Calculations on the aqueous conversion of [Co(C6H5O7)(OH)(H2O)2]²⁻ (distorted octahedral, quartet, ligand bound by 1 alcohol OH and 2 carboxyl O, protonated at coordinated alcohol O) to [Co(C6H5O7)(OH)]²⁻ (tetrahedral, quartet, ligand bound by 1 alcohol OH and 2 carboxyl O, protonated at coordinated alcohol O) (balanced by liquid water; ligand, in any protonation state: citrate) with LC-ωPBE-D3(BJ)/SMD//B3LYP-D4 with no outer waters (remark: not checked against measurements) yield a ΔG° at 25 °C of -5.4 kJ mol⁻¹.
Calculations on the aqueous conversion of [Sn(H3SiO4)(H2O)4]⁺ (roughly square pyramidal, singlet, ligand bound by 1 O, protonated at O ×3) to [Sn(H3SiO4)(H2O)2]⁺ (trigonal pyramidal, singlet, ligand bound by 1 O, protonated at O ×3) (balanced by liquid water; ligand, in any protonation state: silicate) with PBE0-D3(BJ)/SMD//B3LYP-D4 with no outer waters (remark: not checked against measurements) yield a ΔG° at 25 °C of -11.4 kJ mol⁻¹.